compound; symmetry; case; method; result; measured
Ce2CuO4; I4/mmm; -; SevenNet-l3i5 (machine-learned potential); lowest optical phonon at the zone centre (negative if imaginary) 94.53 cm⁻¹; -
Fe2Ni3Pd3; Pmmm; -; EAM (force field); lowest optical phonon at the zone centre (negative if imaginary) 106.8 cm⁻¹; -
Nb2O8Pb3; R-3m; -; SevenNet-0 (machine-learned potential); lowest optical phonon at the zone centre (negative if imaginary) -68.27 cm⁻¹; -
Ag7Pt; C2/m; -; PBEsol; lowest optical phonon at the zone centre (negative if imaginary) 58.97 cm⁻¹; -
F4Sn; C2/c; at 3 GPa; rVV10; lowest optical phonon at the zone centre (negative if imaginary) 109.9 cm⁻¹; -
Al2Cu2Nb2NiPt; P-4m2; -; PBEsol; lowest optical phonon at the zone centre (negative if imaginary) 35.22 cm⁻¹; -
Cs2UO2Cl4; C2/m; -; r2SCAN; "lowest optical phonon at the zone centre (negative if imaginary) 35.87 cm⁻¹; mean electronic relative permittivity 2.763; long-wavelength refractive index (mean over directions) 1.662"; refractive index = 1.687 (at 589 nm, greatest principal value)
AgIn2H7; R-3m; -; SevenNet-0 (machine-learned potential); lowest optical phonon at the zone centre (negative if imaginary) -409.4 cm⁻¹; -
AgCo3Ni2Sb6; R-3; -; PET-OMat-S (machine-learned potential); lowest optical phonon at the zone centre (negative if imaginary) 72.80 cm⁻¹; -
ordered AlAs0.8Sb0.2; I-4; -; GFN1-xTB (tight binding); lowest optical phonon at the zone centre (negative if imaginary) 64.99 cm⁻¹; -
Au3InMn; P2_1/m; -; PBEsol; lowest optical phonon at the zone centre (negative if imaginary) 38.20 cm⁻¹; -
Cd3Hg2SeTe4; R3m; -; Stillinger-Weber (force field); lowest optical phonon at the zone centre (negative if imaginary) 25.97 cm⁻¹; -